DFT results

At the r²SCAN level, monoclinic CaSrSb$_2$As$_2$ (Pm) (lattice parameters set to BaSrSb$_2$As$_2$ values) (remark: doubtful) shows an electronic density of states near the Fermi level (within about 0.2 eV) of 0.253 states/eV per atom. According to r2SCAN+D3(BJ), orthorhombic YAgTe$_2$ (P2$_1$2$_1$2$_1$) has a formation energy from the elements of -1.09 eV per atom. At the rVV10 level, monoclinic PbFe$_2$I$_6$ (C2/m) (remark: without LO-TO splitting) shows a highest phonon wavenumber at q = 0 (without LO–TO splitting) of 151 1/cm. At the GGA-PBEsol level, tetragonal AgCdSbO$_4$ (I$\bar{4}$) (remark: doubtful: two programs disagree under PBEsol) shows a volume of 17.5 Å³ per atom.